Crystal & System & Theory & Remark & Removal energy (at the easiest site found, with any ligands taken from the surface) [eV] \\
\hline
O-adsorbed GaAs(110) (θ = 17.7 O/nm², initially adsorbate-free surface) & removal of one surface atom as GaO(g), simulation cell with a 1.35 nm² cross-section parallel to the surface & r²SCAN+rVV10 & not checked against measurements; a rebuilt layer, which a real surface needn't reach; an upper bound & 6.46 \\